* RbFeZr2O6 (Amm2): HSE06 (remark: not the ground state) magnetization M 0.50 Bohr magnetons per atom
* TiFeO3 (R3c), (0001) plane strained biaxially by +2.25%, remaining dimensions unchanged: GGA-PBEsol magnetization M 0.80 Bohr magnetons per atom
* InFe3O6 (R3): LDA magnetization M 0.50 Bohr magnetons per atom
* Li3InMn2O6 (C2/m): r²SCAN magnetization M 0.00 Bohr magnetons per atom